Simulation summary

rev-vdW-DF2 predicts that Bi substituting for Ti in TiMoS2Se2 [P3m1] (1 in 4) has an electronic density of states near the Fermi level (within about 0.4 eV) of 0.318 states/eV per atom. DFT-PBE gives S at the Te position (S_Te) in PdTeSe [P3m1] (on 1 of 9 sublattice sites) an electronic density of states near the Fermi level (within about 0.4 eV) of 0.406 states/eV per atom.